DFT results

TlHfS<sub>2</sub>F(010) slab [P2<sub>1</sub>/m], slab thickness = 12.7 Å
functional: TM
remark: doubtful: it includes the strain energy of another functional's geometry
γ<sub>surf</sub>: 0.59 J/m^2